formula	case	method	remark	min E_seg vs. substitutional solute in bulk Rh (E_seg < 0: segregation favored) [eV]
Rh (fcc) sigma-3 (111)[1-10] symmetric tilt grain boundary containing Si	one segregated atom for every 0.75 nm² of boundary	RPBE	the same calculation in r2SCAN missed its lab check	-0.06